| Formula | Space group | Method | Remark | ΔE_mix vs. F-43m InSb and F-43m AlSb [meV per atom] |
|---|---|---|---|---|
| InAlSb2 | No. 115 | DFT (LDA) | - | 6.130 |
| In3AlSb4 | No. 215 | PBE0 | doubtful: it includes the strain energy of another functional's geometry | 4.564 |